Computed values

Crystal  Functional  Remark  Thermodynamic threshold energy at 0 K [eV]
gas-phase ion-pair formation e⁻ + Nb(NtBu)F → Nb(NtBu)⁺ + F⁻ + e⁻  B2GP-PLYP-D3(BJ)//ωB97X-D3(BJ)  not checked against measurements  9.07